r2SCAN run on ordered CaAl₁.₅In₀.₅O₄ in Pm, monoclinic (remark: doubtful) finished: m_h* (harmonic average over directions) = 1.450 m_e
r2SCAN run on BaCaPtO3 in C2/m finished: m_h* (harmonic average over directions) = 1.669 m_e
TASK run on BaSrCa2Sb2O in I4mm finished: m_h* (harmonic average over directions) = 0.339 m_e
r²SCAN+rVV10 run on MgZnHgCl6 in Cm (remark: doubtful) finished: m_h* (harmonic average over directions) = 1.218 m_e
r2SCAN run on Ga3InP3Sb in Amm2 finished: m_h* (harmonic average over directions) = 0.158 m_e
PBEsol run on CsKNa3H5 in Cm finished: m_h* (harmonic average over directions) = 1.218 m_e, frequency of the highest optical mode at Γ in the computed cell = 829.4 cm^-1
PBEsol run on ScTaO₄ in Pnc2, orthorhombic finished: m_h* (harmonic average over directions) = 2.479 m_e, Hill shear modulus = 74.53 GPa, aggregate Young's modulus Y (VRH) = 196.6 GPa, Poisson's ratio (Voigt–Reuss–Hill average) = 0.319, longitudinal wave speed c_L in a polycrystal = 6.353 km/s
PBEsol run on LaNaSeTe in R-3m, rhombohedral finished: m_h* (harmonic average over directions) = 1.447 m_e
MN15-L run on KBC in P-6m2, hexagonal finished: m_h* (harmonic average over directions) = 0.450 m_e
SCAN run on Ca₂MgS₃ in P-3m1, trigonal finished: m_h* (harmonic average over directions) = 0.563 m_e
PBEsol run on ordered Ga₀.₂Al₀.₈As in R3m, rhombohedral finished: m_h* (harmonic average over directions) = 0.195 m_e, Hill shear modulus = 40.21 GPa, aggregate Young's modulus Y (VRH) = 101.6 GPa, Poisson's ratio (Voigt–Reuss–Hill average) = 0.264, Vickers hardness (empirical model) = 6.072 GPa
WC run on ordered KNa₀.₅Li₀.₅Te in P-4m2, tetragonal (remark: doubtful) finished: m_h* (harmonic average over directions) = 0.655 m_e